Calculated properties

LuRh$_{3}$H$_{8}$ [Pm$\bar{3}$m, no. 221] was studied in r2SCAN, where its formation energy equals -0.22 eV/atom.
Zn$_{7}$Al [R$\bar{3}$m, no. 166] was studied in r2SCAN, where its formation energy equals 0.03 eV/atom.
Within r2SCAN, Li$_{3}$Al [Fm$\bar{3}$m, no. 225] is found to have a formation energy of -0.07 eV/atom.
BaUO$_{4}$ [R$\bar{3}$m, no. 166] was studied in r2SCAN, where its formation energy equals -3.37 eV/atom. When BaUO4 (Pbcm) is measured, the formation enthalpy is -1997.1 kJ/mol.
Within r2SCAN+D4, ordered Hf$_{0.5}$Ti$_{0.5}$Cl$_{2}$ [Pmmn, no. 59] is found to have a formation energy of -1.85 eV/atom.
TiNiB [Cmcm] was studied in r2SCAN, where its formation energy equals -0.71 eV/atom.
Na$_{3}$O(N$_{3}$) [R$\bar{3}$m, no. 166] was studied in vdW-DF-cx, where its formation energy equals -0.59 eV/atom.
Mg$_{2}$Ga [Pnma, no. 62] was studied in r2SCAN, where its formation energy equals -0.14 eV/atom. In the lab, Mg2Ga (P-62c) shows a formation enthalpy of -35.1 kJ/mol (referred to solid Mg and solid Ga).
HfTiGaC [P$\bar{3}$m1, no. 164] was studied in r2SCAN, where its formation energy equals -0.82 eV/atom.
Sm$_{3}$Ga$_{5}$SnO$_{14}$ [P3, no. 143] was studied in r2SCAN, where its formation energy equals -2.63 eV/atom.
Within r2SCAN, Fr$_{2}$YAcS$_{4}$ [R$\bar{3}$m, no. 166] is found to have a formation energy of -2.05 eV/atom.
NaPd2Sb [Fm-3m] was studied in PBEsol, where its formation energy equals -0.36 eV/atom.
Within r2SCAN, Au$_{4}$Pb [I4/m, no. 87] is found to have a formation energy of 0.04 eV/atom.
BaCuBiAs [I4/mmm] was studied in r2SCAN+rVV10, where its formation energy equals -0.66 eV/atom.
TaSiAs [P4/nmm, no. 129] was studied in r2SCAN, where its formation energy equals -0.55 eV/atom.
LiTi2Al5 [P4/mmm] was studied in r2SCAN, where its formation energy equals -0.38 eV/atom.